Formula; Symmetry; Case; Functional; Remark; Conduction-band effective mass [m_e]; measured
HgZn5S5Se; P3m1; -; revTPSS; -; 0.16; -
C6H8B2O4; P-1; +1.2% biaxial strain in the (010) plane; HSE06+D3; -; 1.61; -
Pb4GeSe3Te2; R-3m; -; DFT (LDA); doubtful: the gap is so narrow that the bands may be inverted; 0.10; -
Sr3SiO; Pnma; ε_biax = +2.4% in the (001) plane, all other strains zero; DFT (PBEsol); -; 0.16; -
N; P42/mnm; at 4 GPa; TASK; -; 1.39; -
Cs2SnBrCl3I2; Cm; -; EV93; -; 0.54; -
CsGeSbCl6; P312; -; DFT (r2SCAN); -; 0.88; -
Li5SbO5; C2/m; -; DFT (PBEsol); -; 0.54; -
C6H3Cl2NO2; P2_1/m; under 6 GPa pressure; r2SCAN+D4; -; 1.77; -
C22H10Cl4N2; P-1; under 2 GPa pressure; rVV10; -; 1.43; -
C28H24N2O4Se4; P-1; -; HSE06+D3; doubtful; 1.21; -
Sr2CaNP; Imma; cell parameters taken from Sr2CaNAs; DFT (PBEsol); -; 0.18; -
GaNbO4; C2/m; uniaxial [100] strain of +1.5%; DFT (PBEsol); -; 1.82; -
NaCdCl3; R-3; -; hybrid DFT (HSE06); -; 0.40; -
AgH4C2N3O2; P2_1/c; -; HSE06+D3(BJ); -; 1.52; -
ordered KCuS0.5Te0.5; Amm2; -; hybrid DFT (HSE06); -; 0.39; -
CHCl3; P6_3; under 8 GPa pressure; DFT (LDA); -; 1.04; -
TiPdGe; F-43m; -; DFT (r2SCAN); -; 1.18; -
alpha-rhombohedral B; -; ε_biax = +2.4% in the (11-20) plane, all other strains zero; LMBJ; doubtful; 0.68; unstrained B (β-rhombohedral, R-3m): electron mass = 4.5 m_e
ordered Sr0.5Ca0.5CuF4; I422; -; DFT (PBEsol); -; 2.62; -
GaAl6NAs6; Cm; uniaxial [100] strain of -2.4%; DFT (PBEsol); -; 0.11; -
Ba3ZrTi2O9; Amm2; under 12 GPa pressure; DFT (PBEsol); -; 0.57; -
HCl; Pnma; under 1.5 GPa pressure; HSE06+D3; -; 0.45; -
Xe; P6_3/mmc; -; HSEsol; -; 0.45; -
IrBiSe; P213; -0.8% uniaxial strain along [111]; GLLB-SC; -; 0.25; -
AgAlSTe; P1; P1-type order, 58% pairs of dissimilar atoms; PBEsol+D3(BJ); -; 0.18; -
Cs3AsS4; I-43m; -; v2-sregTM; -; 0.57; -
AuCN; R3m; -; rev-vdW-DF2; -; 0.45; -
MgZn3S2Te2; R3m; -; DFT (r2SCAN); -; 0.18; -
ordered Cd0.25Hg0.25Zn0.5S; I-42m; -; DFT (PBEsol); -; 0.11; -
Cs2CaMn2Te4; C2/m; ε_biax = +2.4% in the (010) plane; DFT (PBEsol); doubtful; 3.90; -
C6H2B2Cl2S4; P-1; under 2 GPa pressure; rVV10; doubtful: two programs disagree under rVV10; 1.33; -